Calculated properties

Ti4SnN2O (P-6m2), (11-20) surface, 4.6 Å film / DFT (LDA) / electronic density of states near the Fermi level (within about 0.2 eV) 0.778 states/eV per atom
Mg$_{3}$H$_{4}$Si$_{2}$O$_{9}$ (P31m), atomically thin sheet, 1 layer / rVV10 (remark: doubtful) / ionization potential (IP) 4.48 eV